{"compound": "aqueous cleavage of the Si-N bond of the silicon oxynitride cluster model Si(OSiH3)(NH2)2-NHSiH3 by F⁻ with NH4⁺", "system": "1 M pre-complexed etchant, +3 explicit H2O, associative route", "method": "ωB97M-V/SMD//B3LYP-D4", "remark": "this method missed its lab check; probably overstates the barrier, as another protonated group would leave first; ωB97M-V's Si-N barriers are far below those from measured etch rates", "gas-phase electronic energy component of the Gibbs free energy of activation at 25 °C [kJ/mol]": 90.8, "continuum solvation contribution to the Gibbs energy of activation at 25 °C [kJ/mol]": -27.1, "vibrational zero-point term in the activation Gibbs energy at T = 25 °C [kJ/mol]": -10.2, "thermal enthalpy correction to ΔG‡ (excluding ZPE) at 25 °C [kJ/mol]": -2.5, "entropy term (-TΔS) of the free energy barrier at 25 °C [kJ/mol]": 5.3}
{"compound": "bare Si(100) p(2x2) slab with tilted dimers", "system": "one impact of a neutral 5 eV F atom, perpendicular incidence, nominal impact point 0.1 Å from the topmost Si, incidence axis 0.10 Å from Si in the top layer and 1.82 Å from Si 1.4 Å below that layer, T_s = 0 K, depth zero at the host's topmost atom and increasing into the bulk", "method": "r2SCAN molecular dynamics", "remark": "one trajectory, not a mean", "depth z of the projectile 1.2 fs into the simulation [angstrom]": -3.31, "depth z of the projectile 9.1 fs into the simulation [angstrom]": -2.68, "depth z of the projectile 16.4 fs into the simulation [angstrom]": -2.04, "depth z of the projectile 22.9 fs into the simulation [angstrom]": -1.41, "depth z of the projectile 26.1 fs into the simulation [angstrom]": -1.19, "depth z of the projectile 51.6 fs into the simulation [angstrom]": -1.51}
{"compound": "the transition state in the aqueous oxidation of the Si-H bond of SiH-H on an edge of a ten-atom cage cut from silicon and capped with H, as on a (100) face (a cluster model of silicon) by H2SO5", "system": "3 further explicit waters, etchant at 1 mol/L, its parts already together, one-step oxidation; at this point: Si-O forms, H-O forms, Si-H breaks, O-O breaks and H transfer", "method": "B3LYP-D4/C-PCM", "interatomic distance r(Si-H) for the bond to the departing group [angstrom]": 1.582, "imaginary frequency magnitude [cm-1]": 789, "Si···O distance for the bond being formed [angstrom]": 2.906, "angle of the bond being formed to the leaving-group bond [degrees]": 12}
{"compound": "aqueous acid attack by H3O⁺ on cluster-modeled TiO2 (Ti(OH)3-OTi(OH)3) with hydrolytic Ti-O bond rupture", "system": "hydrolytic pathway, 1 M etchant, 4 added explicit waters", "method": "ωB97M-V/SMD//B3LYP-D4", "remark": "this method missed its lab check; the metal has fewer neighbors than in many solids, so may react far more easily than its film; the metal may hold too few waters; ωB97M-V's barriers on metals are below measured ones; forms with a further bridge, which can be much lower, were left out", "gas-phase electronic energy component of the Gibbs free energy of activation at 25 °C [kJ/mol]": 80.8, "continuum solvation contribution to the Gibbs energy of activation at 25 °C [kJ/mol]": -31.6, "vibrational zero-point term in the activation Gibbs energy at T = 25 °C [kJ/mol]": 0.3, "thermal enthalpy correction to ΔG‡ (excluding ZPE) at 25 °C [kJ/mol]": -1.8, "entropy term (-TΔS) of the free energy barrier at 25 °C [kJ/mol]": 3.4}
{"compound": "slab of GaN(0001) passivated with OH on ¾ of its uppermost Ga atoms and H2O on the remaining ¼, after one-for-one replacement of OH by Cl to a coverage of 8.6 Cl/nm²", "system": "removal of one surface atom as GaCl3(g), in-plane supercell area: 1.05 nm2", "method": "HSE06//r2SCAN+rVV10", "remark": "not checked against measurements; a rebuilt layer, which a real surface needn't reach; an upper bound; the polar slab has an unscreened field; the starting surface has a lower form", "E_rem, lowest value among the sites found, any ligands sourced from the surface [eV]": 2.95}
{"compound": "amorphous multicomponent oxide with In, Ga and Zn cations in a mole ratio of 2:1:3", "system": "Zn atom (bonded to 4 O at 1.88 to 2.03 Å), defect-free quenched configuration #5", "method": "DFT-r2SCAN", "remark": "such values missed their lab check; a learned potential made the glass", "⁶⁷Zn NQCC (C_Q) [MHz]": 31.6, "quadrupolar asymmetry parameter η_Q": 0.63}
{"compound": "reaction Si2H6* → 2 SiH3* on Si-terminated CoSi2(111) precovered with 2.7 (Cp) per nm²", "system": "periodic surface cell of 1.49 square nanometres", "method": "rev-vdW-DF2", "remark": "the barrier may be far too high, as the path may not begin at the reactant's lowest pose; the layer rearranges into a higher form than its reference, and a lower one may exist; the search may have missed a lower arrangement of the layer", "r‡(Si–Si), breaking bond [angstrom]": 2.56, "magnitude of the TS imaginary frequency with the slab atoms held fixed [cm-1]": 267, "q_ads(TS), net Bader charge [e]": -0.05, "ZPE difference between transition state and initial state [eV]": -0.02}
{"compound": "NH2NH adsorbed on Ru(0001) precovered with 1,5-cyclooctadiene at 1.3 molecules per nm²", "system": "1.59 nm² cell, cod: 1,5-cyclooctadiene", "method": "r2SCAN+rVV10//rev-vdW-DF2", "remark": "the same calculation in rev-vdW-DF2 missed its lab check on clean surfaces; the clean surface's cell may differ in width", "adsorption energy difference from the bare surface (positive if weaker) [eV]": 0.37}
{"compound": "amorphous indium-gallium oxide (1:1 In:Ga)", "system": "In atom (bonded to 6 O; 2.78 Å from the defect) at interstitial H (charge -1; as a hydroxyl; nearest metals In at 2.4 Å, Ga at 2.6 Å, In at 2.8 Å, Ga at 3.1 Å and Ga at 3.3 Å)", "method": "LAK on r2SCAN geometries", "remark": "such values missed their lab check, which had only other elements; a learned potential made the glass; metals trap two of the electrons, and in HSE06 such forms are almost never as stable as charge +1", "quadrupole coupling constant C_Q of ¹¹⁵In [MHz]": -216}
{"compound": "N replacing O near the interface of SiO2 on the polar Al0.25Ga0.75N surfaces", "system": "2.2 Å inside a-SiO2, from interface 1, the metal face (0001) of Al0.25Ga0.75N against SiO2, at a 2-fold Si-coordinated site", "method": "TASK", "remark": "one site in one model; one charge is only metastable; the same calculation in HSE06 missed its lab check", "+1/0 trap level above the Al0.25Ga0.75N valence band edge [eV]": -0.17}
{"compound": "tetragonal O3SrTi", "system": "point defect Mn_{Ti}, charge -1, spin 2, about C1 symmetry, nucleus: O with 1 Ti at 1.93 Å, 1 Mn at 1.95 Å and 4 Sr at 2.62 to 2.87 Å, 1.95 Å from the atom with the most spin", "method": "r2SCAN on HSE06 geometries", "remark": "some of the distortion may be the host's own", "eQV_zz/h at the ¹⁷O nucleus [MHz]": -2.79, "local spin population from Voronoi analysis [electrons]": 0.031}
{"compound": "amorphous Ga-Zn oxide (Ga:Zn = 1:2)", "system": "O atom (bonded to 2 Ga and 1 Zn; 2.37 Å from the defect) at an O vacancy (charge +2; the missing O was bonded to 4 Zn; nearest metals Zn at 2.2 Å, Zn at 2.6 Å, Zn at 2.8 Å, Ga at 3.1 Å and Zn at 3.3 Å)", "method": "LAK on r2SCAN geometries", "remark": "such values missed their lab check; a learned potential made the glass; includes a lasting rearrangement of the glass", "¹⁷O NMR quadrupolar coupling parameter C_Q [MHz]": 4.25}
{"compound": "amorphous HfO2 with 6.7 F per nm²", "system": "O atom (bonded to C, and to Hf of the surface) of intact adsorbed Mo(CO)6, coverage 0.84 per nm²", "method": "HSE06 ΔSCF on r2SCAN+rVV10 geometries", "remark": "not checked against measurements; one small patch, and a learned potential made the glass; the surface is metastable, as it has a lower form", "shift in O 1s binding energy from O bonded to C in gaseous hexacarbonylmolybdenum [eV]": -0.03}
{"compound": "amorphous multicomponent oxide with In, Ga and Zn cations in a mole ratio of 2:3:1", "system": "O atom (bonded to 1 In and 2 Ga at 1.85 to 2.19 Å), defect-free quenched configuration #3", "method": "DFT-r2SCAN", "remark": "such values missed their lab check; a learned potential made the glass", "¹⁷O NMR quadrupolar coupling parameter C_Q [MHz]": 5.76, "quadrupolar asymmetry parameter η_Q": 0.44}
{"compound": "OH-terminated α-cristobalite SiO2(101) with 4.9 single Si-OH groups per nm²", "system": "band of the Si-O stretch of O bonded to Hf and Si (mixed with the Hf-O stretch of O bonded to Hf and Si; one mode per cell) at the reacting site before the step O-HfCl3* + H2O2 → O-HfCl2(OOH)* + HCl (earlier: HfCl4 binds at O-H and loses Cl as HCl), slab model with a cell area of 1.6 nm²", "method": "HSE06-D3(BJ)", "mean bond distance of the stretching bonds [angstrom]": 1.617}
{"compound": "ScF3(100) at its fivefold site", "system": "ligand transfer F* + BBr3 → Br* + BFBr2, which hands Br to a top Sc atom (originally bonded to 5 F), 1.62 nm² cell", "method": "r2SCAN+rVV10", "remark": "the saddle covers only a later part of the step", "r(Br-Sc) at the TS, bond formed [angstrom]": 2.97, "r(B-F) at the TS, bond formed [angstrom]": 1.36, "interatomic B-Br distance in the activated complex (bond cleaved by the reaction) [angstrom]": 2.48, "lower bound on the barrier's imaginary frequency along the reaction coordinate at the transition state [cm-1]": 99}
{"compound": "amorphous HfO2 on amorphous SiO2", "system": "O atom (bonded to 4 Hf at 2.03 to 2.69 Å; 4.5 Å from the defect's centre; 5.3 Å into the amorphous HfO2 from the interface) at interstitial H (charge -1; 2.9 Å into the amorphous HfO2 from the interface) in a stack", "method": "r2SCAN ΔSCF on HSE06 geometries", "remark": "atoms' shifts narrowly missed their lab check; one small model of the interface; includes a wider rearrangement of the stack", "O 1s core-level shift (CLS) referenced to the same atom in the defect-free cell [eV]": -0.57}
{"compound": "amorphous Nb2O5", "system": "reaction Nb-O + HF → Nb-F + H-O of one molecule with one Nb-O bond, at one 1.9 Å bond picked as typical, with the attacked Nb bonded to 6 O, and the leaving O to 3 Nb at angles of 106° and 131° to the bond", "method": "transition-state theory on r2SCAN+rVV10", "remark": "not checked against measurements; a learned potential made the glass; other bonds change too; may be several orders of magnitude too high; the search is unsure in glasses with a metal; the attacked bond doesn't fully break; no tunnelling or back reaction", "log10 of the reaction rate per bond in s⁻¹ at 25 °C, in equilibrium with the gas at 1 bar": 2.9}
{"compound": "*AlHF2 → *AlF2 + *H on NiAl(100) (Al-terminated)", "method": "harmonic transition-state theory on optB88-vdW//rev-vdW-DF2", "remark": "the same calculation in rev-vdW-DF2 missed its lab check on barriers", "log10(k_1/s⁻¹), forward step, T = 200 °C": 9.0, "log10(k_1/s⁻¹), forward step, T = 300 °C": 9.7, "log10(k_1/s⁻¹), forward step, T = 400 °C": 10.2, "log10 k_b (s⁻¹ per site, unit coverages) at 300 °C": 9.2, "log₁₀ of the surface reaction probability per collision from the gas phase at 300 °C": 0.0}
{"compound": "a free-standing (-101) film of 8 cation layers cut from monoclinic (P21/c) ZrO2", "system": "with 3 NH3 taken up on each face per 35 Å² cell", "method": "r2SCAN+rVV10", "remark": "not checked against measurements", "mean effective coordination number CN_eff for cation plane 1 from the top surface and its counterpart from the bottom surface": 6.4, "mean effective coordination number CN_eff for cation plane 2 from the top surface and its counterpart from the bottom surface": 6.8, "mean effective coordination number CN_eff for cation plane 3 from the top surface and its counterpart from the bottom surface": 6.7, "mean effective coordination number CN_eff for cation plane 4 from the top surface and its counterpart from the bottom surface": 6.7}
{"compound": "β-Si3N4(0001) with 6.0 NH2 and 6.0 NH per nm²", "system": "band of the bend of NH bonded to Mo and N (mixed with the motion of the slab's own bonds; the lower in wavenumber of 2 such; 2 modes per cell) at the reacting site after the step N-MoF5* + N2H4 → N-MoF4(NHNH2)* + HF (earlier: MoF6 binds at N-H and loses F as HF; one surface proton had also moved), 1.5 nm² cell", "method": "r2SCAN+rVV10", "remark": "such values missed their lab check in r2SCAN+rVV10; the product may have lower forms; less sure, as it couples to atoms that were held", "intensity-weighted band centre (harmonic) [cm-1]": 686}
{"compound": "SiO2 on Si0.75Ge0.25(110) strained to Si", "system": "Si dangling bond (backed by two O and one Si) with added F (charge 0; 1.7 Å into the amorphous SiO2 from the interface; nearest its centre are F at 0.8 Å, Si at 0.8 Å and O at 2.0 Å) in a stack", "method": "PBEsol on HSE06 geometries", "remark": "atoms' shifts narrowly missed their lab check; one small model of the interface", "defect-induced Si 2p BE shift in the initial-state approximation (one atom, 0.8 Å from the defect center) [eV]": 0.58, "mean initial-state O 1s core-electron binding energy shift (ΔCEBE) induced by the defect on 2 atoms lying 2.0 Å from its centre [eV]": 0.12, "defect-induced Si 2p BE shift in the initial-state approximation (one atom, 2.6 Å from the defect center) [eV]": 0.10, "initial-state O 1s core-level shift (CLS) in binding energy due to the defect for a single atom at 3.2 Å from its centre (lower in value of 2 inequivalent sites there) [eV]": -0.14, "defect-induced O 1s BE shift without final-state effects (one atom 3.2 Å from the defect center, higher signed value of the 2 site types there) [eV]": -0.04, "defect-induced initial-state Si 2p binding-energy shift averaged over 2 atoms 3.5 Å from the defect center (lower-valued of 2 site types at that distance) [eV]": 0.02}
{"compound": "gas-phase addition reaction of MoO2Cl2 with HBr giving MoO(OH)BrCl2", "method": "transition-state theory with Eckart tunneling on ωB97M-V//ωB97X-D3(BJ)", "remark": "not checked against measurements; may be far slower at low pressure", "decadic logarithm of the fraction of reactive collisions in the infinite-pressure limit at 100 °C": -12.7, "decadic logarithm of the fraction of reactive collisions in the infinite-pressure limit at 200 °C": -10.9, "decadic logarithm of the fraction of reactive collisions in the infinite-pressure limit at 300 °C": -9.8, "decadic logarithm of the fraction of reactive collisions in the infinite-pressure limit at 400 °C": -8.9}
{"compound": "GaN in the flat-layer P6_3/mmc-type hexagonal structure (planarity imposed), with Zn on 25% and Ge on 25% of cation sites", "system": "σ = 0, single SQS configuration, Ga24Zn12Ge12N48", "method": "DFT-PBEsol", "remark": "not checked against measurements", "total energy relative to the wurtzite structure [meV per formula unit]": 428.7}